| Crystal | System | Theory | Remark | Core-level C 1s binding-energy shift (relative to C bonded to 2 H, C and Si in gaseous Si(nPr)Cl3) [eV] |
|---|---|---|---|---|
| (101) surface of α-cristobalite SiO2 with a single-silanol density of 4.9 nm⁻² | C atom (in C3H8ClOSi; bonded to 2 H, C and Si) of the adsorbed product of the step O-Si(nPr)Cl2* + H2O → O-Si(nPr)Cl(OH)* + HCl (earlier: Si(nPr)Cl3 binds at O-H and loses Cl as HCl), coverage 0.61 per nm² | HSE06 ΔSCF on r2SCAN+rVV10 geometries | not checked against measurements; the product may have lower forms | -0.67 |